HSE06 gives a Ge-on-N substitution in Al<sub>2</sub>NP [P-4m2, tetragonal] (1/8 substitution) a density of states within about 0.4 eV of the Fermi level of 0.087 states/eV per atom.
mBEEF gives a neutral Au vacancy in PtPd6Au2 [C2/m] (36-atom cell) a density of states within about 0.4 eV of the Fermi level of 1.410 states/eV per atom.
N12 gives a neutral Ba vacancy (site 2 of 2) in Ba<sub>2</sub>LaYSe<sub>4</sub> [P2/m, monoclinic] (32 atoms per supercell) a density of states within about 0.4 eV of the Fermi level of 0.625 states/eV per atom.
r2SCAN predicts that a neutral Ir vacancy (site 1 of 4) in ScHf<sub>2</sub>Ir<sub>9</sub> [P4/mmm, tetragonal] (24 atoms per supercell) has a density of states within about 0.4 eV of the Fermi level of 0.808 states/eV per atom.
rMS-RPBEl predicts that a W-on-Mo substitution in TaMoS<sub>3</sub>Te [P2/m, monoclinic] (1/4 substitution) has a density of states within about 0.4 eV of the Fermi level of 0.450 states/eV per atom.
BEEF-vdW predicts that a neutral Ru-on-Co antisite defect in ZrRuCo<sub>2</sub>B [P4/mmm, tetragonal] (30 atoms per supercell) has a density of states within about 0.4 eV of the Fermi level of 0.490 states/eV per atom, a spin polarisation near the Fermi level of -26.28 %, a net spin moment of the cell of 6.097 μB and a largest spin moment on one atom of 0.642 μB.
vdW-DF-C09 predicts that HfZrRe<sub>4</sub> [P6<sub>3</sub>mc, hexagonal] has a density of states within about 0.4 eV of the Fermi level of 0.905 states/eV per atom.
r2SCAN predicts that a neutral Ru-on-V antisite (site 2 of 2) in V2Ru5Ir [Amm2] (32-atom cell) has a density of states within about 0.4 eV of the Fermi level of 1.035 states/eV per atom.